We ran HSE06 hybrid DFT on Na2CeCo3F12 [R-3m] and found that its calculated band gap is 2.56 eV.
We ran r2SCAN meta-GGA on Nb5Si2As [I4/mcm] and found that its states at the Fermi level per eV per atom of its element (Nb 4d) is 0.70, its states at the Fermi level per eV per atom of its element (Si 3p) is 0.095, its states at the Fermi level per eV per atom of its element (As 4s) is 0.012 and its states at the Fermi level per eV per atom of its element (As 4p) is 0.080.
We ran r2SCAN+rVV10 on Ca2LaPaS6 [R3] and found that its volume is 26.7 Å³/atom.
When C14H18Br2N2Pd [P-1] is calculated with r2SCAN+rVV10 shifted to the HSE06 gap, the refractive index at long wavelengths is 1.82, the electronic permittivity is 3.31, the refractive index at 589 nm is 1.86, the birefringence at long wavelengths is 0.146, the birefringence at 589 nm is 0.152 and the Abbe number is 25.
We ran r2SCAN meta-GGA on Ni2ZnIn2 [Immm] and found that its reflectance (450 nm) is 47 %, its reflectance (550 nm) is 51 %, its reflectance (633 nm) is 53 % and its reflectance (650 nm) is 53 %.
When CsTl2MnCl5 [I4/mcm] is calculated with HSE06 hybrid DFT, the calculated least direct gap is 4.32 eV and the calculated band gap with spin-orbit coupling is 4.09 eV.
We ran r2SCAN meta-GGA on Sr2GdNbO6 [P2_1/c] and found that its quadrupole coupling size (Gd) is 108 MHz, its highest NQR line (Gd) is 54.7 MHz, its field gradient Vzz (Nb) is 1.53 ×10²¹ V/m², its field gradient's asymmetry (Nb) is 0.73, its quadrupole coupling size (Nb) is 11.9 MHz and its highest NQR line (Nb) is 1.89 MHz.
We ran r2SCAN meta-GGA on Ca3InSn3 [C2/m] and found that its states at the Fermi level per eV per atom of its element (Ca 3d) is 0.35, its states at the Fermi level per eV per atom of its element (In 5s) is 0.12, its states at the Fermi level per eV per atom of its element (In 5p) is 0.28, its states at the Fermi level per eV per atom of its element (Sn 5s) is 0.036 and its states at the Fermi level per eV per atom of its element (Sn 5p) is 0.32.
We ran HSE06 hybrid DFT on K2CeYS4 [P2/m] and found that its calculated least direct gap is 2.85 eV.
We ran r2SCAN meta-GGA on Ca2Pd2Zn [C2/c] and found that its quadrupole coupling size (Pd) is 202 MHz, its highest NQR line (Pd) is 56.3 MHz, its field gradient Vzz (Zn) is -5.83 ×10²¹ V/m², its field gradient's asymmetry (Zn) is 0.29, its quadrupole coupling size (Zn) is 17.2 MHz and its highest NQR line (Zn) is 5.07 MHz.
When RbAuTe4 [C2/c] is calculated with r2SCAN+rVV10, the volume is 36.9 Å³/atom.
We ran r2SCAN meta-GGA on K4(H3PO4)(HSO4)2(SO4) [P1] and found that its mean Bader basin volume (K) is 19.8 Å³, its mean Bader basin volume (H) is 1.3 Å³, its mean Bader basin volume (P) is 2.9 Å³, its mean Bader basin volume (S) is 3.6 Å³ and its mean Bader basin volume (O) is 17.7 Å³.
When MgGeP [P-3m1] is calculated with r2SCAN meta-GGA, the plasma frequency is 0.88 eV, the rms Fermi velocity is 3.35 ×10⁵ m/s, the resistivity times mean free path is 261 ×10⁻¹⁶ Ω m², the lowest plasma frequency is 0.61 eV, the highest plasma frequency is 0.98 eV and the resistivity times mean free path along best axis is 241 ×10⁻¹⁶ Ω m².
When ZnMnIn4Se8 [P-4] is calculated with r2SCAN+rVV10, the energy above hull is 2 meV/atom, the cohesive energy is 3.41 eV/atom and the density is 5.28 g/cm³.
We ran r2SCAN meta-GGA on Na3Li5Br8 [R-3m] and found that its nearest neighbours (Li–Br) is 2.76 Å and its nearest neighbours (Na–Br) is 2.90 Å.
We ran r2SCAN+U on KPbCeCl6 [P-31c] and found that its distance to the next valence band of its spin is 0.00 eV and its distance to the valence top of the other spin is 1.61 eV.
When NiZnGa [Amm2] is calculated with r2SCAN meta-GGA, the absorption of a small sphere in water (400 to 700 nm) is 21 μm²/μm³ and the absorption of a small sphere in water (700 to 1350 nm) is 6.9 μm²/μm³.
When CoVTe4 [P2/m] is calculated with r2SCAN+rVV10, the quadrupole coupling size (V) is 5.12 MHz and the highest NQR line (V) is 1.04 MHz.
When KGeWO5 [C2/c] is calculated with r2SCAN+U, the distance to the next valence band of its spin is 0.00 eV.
When HgH2SeBr2 [Cmc21] is calculated with r2SCAN+rVV10, the electron mass (along c) is 0.34 m_e, the electron mass (along b) is 0.39 m_e and the electron mass (along a) is 0.49 m_e.
When Zr3Ru2IrGa3 [P-62m] is calculated with r2SCAN meta-GGA, the electrons per atom (filled shells, Zr 4d) is 2.9, the band centre from the Fermi level (filled shells, Zr 4d) is -2.36 eV, the electrons per atom (filled shells, Ru 4d) is 7.4, the band centre from the Fermi level (filled shells, Ru 4d) is -2.33 eV, the electrons per atom (filled shells, Ir 5d) is 8.0 and the band centre from the Fermi level (filled shells, Ir 5d) is -2.92 eV.
We ran r2SCAN meta-GGA on Mg2NiRuAs2 [Ibam] and found that its states at the Fermi level per eV per atom of its element (Ni 3d) is 0.66, its states at the Fermi level per eV per atom of its element (Ru 4d) is 1.04, its states at the Fermi level per eV per atom of its element (As 4s) is 0.030 and its states at the Fermi level per eV per atom of its element (As 4p) is 0.43.
When Zr2Cu3Ga4 [Cmce] is calculated with r2SCAN meta-GGA, the permittivity at 633 nm (ε1) is -2.0 and the permittivity at 633 nm (ε2) is 19.
We ran r2SCAN meta-GGA on Yb2Ge [Pnma] and found that its nearest neighbours (Yb–Ge) is 2.93 Å.